First-principles data

formula  symmetry  system  functional  remark  result
SrCaRh2Ge2  P4mm  -  PBEsol  -  electronic density of states near the Fermi level (within about 0.2 eV) 0.594 states/eV per atom; VRH shear modulus G 35.31 GPa; Young's modulus (Voigt–Reuss–Hill average) 86.45 GPa; c11 143.4 GPa; c12 54.31 GPa; c13 38.23 GPa
CaZrCu2  P4/mmm  -  PBEsol  -  electronic density of states near the Fermi level (within about 0.2 eV) 0.930 states/eV per atom; VRH shear modulus G 32.56 GPa; Young's modulus (Voigt–Reuss–Hill average) 84.78 GPa; c11 102.5 GPa; c12 60.69 GPa; c13 45.91 GPa
intermetallic MgZr2Al  P4/mmm  -  LDA  -  electronic density of states near the Fermi level (within about 0.2 eV) 0.668 states/eV per atom; mean Fermi speed 3.584 10⁵ m/s; VRH shear modulus G 44.48 GPa; Young's modulus (Voigt–Reuss–Hill average) 114.0 GPa; c11 134.5 GPa; c12 76.19 GPa
hafnium gallium nitride Hf2GaN  P63/mmc  +1.5% uniaxial strain along [1-100], other dimensions held  LAK  doubtful  electronic density of states near the Fermi level (within about 0.2 eV) 0.291 states/eV per atom